Calculated properties

[r²SCAN] Pd2SbTe2 (C2/m, monoclinic): calculated band gap with spin-orbit coupling = 0.00 eV